Calculated properties

## Janus SnSSe, -1.2% (0001) biaxial strain
PBE+D3(BJ) results
lowest optical phonon frequency at Γ (imaginary shown as negative): 142.9 1/cm
ε_∞ (isotropic average): 9.937